{"compound": "PbTi3O7", "space_group": "#11", "method": "Boltzmann equation in the hybrid HSE06", "off-diagonal fraction κOD/κL at room temperature from phonon Boltzmann transport at the HSE06 level [%]": 31.55, "HSE06 Boltzmann-transport lattice thermal conductivity anisotropy (highest/lowest direction) at room temperature": 2.33, "smallest principal value of the lattice thermal conductivity tensor at room temperature (HSE06) [W/(m·K)]": 1.66, "phonon ⟨Γ/ω⟩ at room temperature (HSE06, BTE) [%]": 4.38, "average κL at room temperature (HSE06, BTE) [W/(m·K)]": 2.60}
{"compound": "SrNi2Si", "space_group": "#194", "method": "r2SCAN+rVV10", "G [GPa]": 40, "Young's modulus (Y) [GPa]": 103}
{"compound": "In3Te2", "space_group": "#166", "system": "(0001) surface plane", "method": "r2SCAN+rVV10", "WF [eV]": 4.24}
{"compound": "Co5Ni3Al18", "space_group": "Cm", "system": "compare: mixture", "method": "LDA against the same mixture relaxed again", "formation energy with respect to competing phases (LDA) [meV atom⁻¹]": 2}
{"compound": "NbVCr", "space_group": "#74", "system": "(211) surface plane", "method": "r2SCAN", "surface energy per unit area [J/m2]": 2.89}
{"compound": "LaCrO3", "space_group": "#62", "method": "Boltzmann equation in r2SCAN+U", "remark": "without scattering by spins", "κL,max/κL,min at 600 K from the r²SCAN+U phonon BTE": 1.26, "smallest principal value of the lattice thermal conductivity tensor at 600 K from the Boltzmann transport equation with r²SCAN+U [W/(m·K)]": 2.73, "mean phonon thermal conductivity κph at 600 K calculated using r2SCAN with a Hubbard U correction [W/(m·K)]": 3.18}
{"compound": "Lu2CdO4", "space_group": "#227", "method": "r2SCAN", "B0 [GPa]": 138}
{"compound": "SrMg4Sn2", "space_group": "#136", "method": "r2SCAN", "total magnetic moment per atom [μB/atom]": 0.00}